LAK on r²SCAN geometries run on a-InGaZnO4 at a low density of 5.53 g/cm³, H atom (neighbours Ga at 1.63 Å (which has 3 O), In at 1.90 Å (4 O); nearest O at 2.64 and 2.70 Å) at an O vacancy holding one H (charge -1; as H on metal; the missing O was bonded to 1 In and 2 Ga; nearest metals Ga at 1.6 Å, In at 2.1 Å, Ga at 2.5 Å, Zn at 3.4 Å and In at 3.5 Å) (remark: such values missed their lab check, which had only other elements; a learned potential made the glass; metals trap two of the electrons, and in HSE06 such forms are almost never as stable as charge +1; includes a lasting rearrangement of the glass) finished: quadrupole coupling C_Q of ²H = 0.092 MHz, field-gradient asymmetry η = 0.16